With r²SCAN+rVV10, we obtain for the reaction OH(surface) + HBr(g) → Br(surface) + H2O(g) on hydroxylated anatase TiO2(001), with 4.7 terminal OH per nm², after replacing 4.7 OH per nm² by Br (1.28 nm² cell) (remark: not checked against measurements) an average reaction energy from zero to this coverage of -0.09 eV and a mean reaction energy between 3.1 nm⁻² and this coverage of -0.07 eV.

With r²SCAN+rVV10, we obtain for the reconstructed clean β-Ga2O3(010) surface after adsorption of 7.3 HF molecules per nm² (A = 1.37 nm² per surface cell) (remark: a rebuilt layer, which a real surface needn't reach) a Q_Bader (mean, before modification) of surface Ga that ends up bonded to 1 added F of 1.92 e, a Q_Bader (mean, after modification) of surface Ga bonded to 1 added F of 2.03 e, a mean Ga–O back-bond length before modification, for back bonds that stay intact, surface Ga bonded to 1 of the added F of 1.953 Å and a mean Ga–O back-bond length after modification, intact back bonds of surface Ga bonded to 1 added F of 1.887 Å.

With r²SCAN+rVV10, we obtain for a C atom (bonded to 2 H and 2 C; one of 2 alike) of intact adsorbed Ru(EtCp)2 on bare α-Al2O3(0001) (coverage 0.73 per nm²) an interatomic distance between bonded C and H atoms of 1.09 Å, a C-C bond length (min) of 1.49 Å, a C-C bond length (max) of 1.53 Å and a height relative to the topmost heavy atom of the surface before adsorption of 2.8 Å.

Calculations on the TiCl3···HCl product complex formed by gas-phase abstraction from TiCl4 by atomic hydrogen (spin doublet) with r²SCAN-D4//ωB97X-D3(BJ) (remark: not checked against measurements) yield an enthalpy change from the free reactants at 298 K of -56.1 kJ mol⁻¹.

With r²SCAN+rVV10, we obtain for the etch step (*O)2(*S)SiF + HF(g) → (*O)2SiF2 + *SH (HF breaking the Si-S back bond; S in place of one of the site's O neighbours) on α-cristobalite SiO2(101) with 4.9 single silanols per nm² (1.63 nm² cell) (remark: this method missed its lab check on barriers; a higher saddle may lie on the way) an activation energy from the adsorbed state of 1.61 eV, a relative TS energy (separated reactants = 0) of 0.87 eV and a reverse barrier of 1.07 eV.

With r²SCAN+rVV10 on rescaled PBEsol geometries, we obtain for a (223) slab of Co1 Si2 (CaF₂ structure, non-reconstructed, cut off-axis from (111), complete Si–Co–Si sandwich atop each terrace, step-edge termination of minimum PBEsol energy midway between the Si-rich and Co-rich limits, fewest neighbors on Si (5), 1 more Si per edge repeat than bulk and terraces account for) (remark: not checked against measurements) a WF of 5.1 eV.

With optB88-vdW//rev-vdW-DF2, we obtain for the reaction Mo(C6H6)(NH3)* → Mo(NH3)* + C6H6* on Mo/N-terminated β-Mo2N(001) (remark: the same calculation in rev-vdW-DF2 missed its lab check; close to its periodic image, so may depend on the cell's size) an activation energy from the adsorbed reactant of 0.68 eV.

With LAK, we obtain for Hf1 Te3 (#11) (r2SCAN-optimized geometry with lattice parameters b < a < c) (remark: without dispersion, so weakly bound layers or chains may lie too far apart) a ⟨vF⟩ of 6.33 ×10⁵ m/s.

With r²SCAN+rVV10, we obtain for the reaction [C4H9O3P]H* + MoCl5 → [C4H9O3P]MoCl4* + HCl at a full inhibitor layer of butylphosphonic acid (bound by BuPO3H2 + H* → PC4H10O3* + H2; 5.1 per nm²), less one molecule per cell, on Si(100)-(2×1), with one H on each dimer atom (1.18 nm² cell) (remark: not checked against measurements; from a constrained structure, not a true saddle; the true top may be higher) an ETS − E(separated reactants) of 0.05 eV and an activation barrier from the adsorbed state of 0.73 eV.

With r²SCAN+rVV10//rev-vdW-DF2, we obtain for the reaction Ru(C6H6)(chd)* → Ru(cyclo[CH2CHCHCHCHCH])(C6H6)* + H* on Al-terminated RuAl(100) (chd: 1,3-cyclohexadiene) (remark: this method puts whole depositions too far uphill) an energy of reaction with all species adsorbed separately of -0.70 eV.

Calculations on Be on In's site in zinc-blende InP (F-43m) (charge -1, no free-carrier scattering, 1e20 defects/cm³) with r²SCAN + T-matrix and Boltzmann transport (remark: this method missed its lab check on dopants that give free carriers; the defect's scattering is probably a little low) yield a κL reduction at 300 K of 53 % and a 300 K thermal resistivity rise due to defects of 18 m K/kW.

Calculations on the Mn_{La} defect in A-type La2O3 (net magnetization 2 μB (q = +2), 3 μB (q = +1)) with DFT (r2SCAN) (remark: one charge is never the lowest (negative U); the host also self-traps holes; such barriers missed their lab check, and real ones can be far lower) yield a hole capture barrier Eb (classical, CCD, initial charge state q = +1) of 0.00 eV and an activation barrier for capture of a hole at charge +1, Marcus model of 0.00 eV.